First-principles data

When ZrRhGa2 (space group Cmcm) is calculated with DFT-r2SCAN, the calculated VBM–CBM gap is 0.0 eV.
When Ca2NpO5 (space group C2/c) is calculated with DFT-HSE06, the calculated VBM–CBM gap is 3.8 eV.
When SrMgSn (space group P-62m) is calculated with DFT-HSE06, the calculated VBM–CBM gap is 0.0 eV.
When Fr2SeBr6 (space group Fm-3m) is calculated with DFT-HSE06, the calculated VBM–CBM gap is 2.5 eV.
We ran DFT-r2SCAN on Ti2ZnC (space group R-3m) and found that its calculated VBM–CBM gap is 0.0 eV.
We ran r²SCAN+U on Ce5Zr2O12 (space group C2/m) and found that its calculated VBM–CBM gap is 0.0 eV.
When MgAu4Al3 (space group I4/mmm) is calculated with DFT-r2SCAN, the calculated VBM–CBM gap is 0.0 eV.
We ran DFT-HSE06 on Na2Mg3Cl8 (space group R-3m) and found that its calculated VBM–CBM gap is 6.6 eV.